Computed values

Compound	Symmetry	System	Theory	Calculated band gap Eg [eV]
Cd2Zn4STe2Se3	Cm	-2% biaxial strain in the (001) plane	HSE	1.80
MnSi₆	Cmcm	fixed MnAl₆ cell	PBEsol+DMFT	0.00
Ba2Ca2SbBiSe	I4mm	-	HSE	1.00
IrGa₂O₆	Pnnm	under uniaxial strain of -2% in the [100] direction	r²SCAN	0.00
TaSe₅	Cmcm	-0.5% (100) biaxial strain	mBEEF	0.00
TlSe-type InGaTe2	I4/mcm	-	HSE	0.21
ZnSnCl₆	R3̄	+3% biaxial strain in (0001), no Poisson relaxation	DSH	4.01
LaMnTiSi₂	I4̄m2	-	PBEsol+DMFT	0.00